Simulation summary

r2SCAN predicts that Sr replacing Zr in monoclinic zirconia (charge -2) has a mean Bader charge on 4 Zr atoms at 3.5 Å from the defect centre of 2.65 e, a Bader charge of one Zr atom 3.6 Å from the defect center of 2.65 e, a Bader charge of one O atom 3.6 Å from the defect center of -1.30 e, a Bader charge of one Zr atom 4.0 Å from the defect center of 2.63 e and a Bader charge of one O atom 4.7 Å from the defect center of -1.36 e.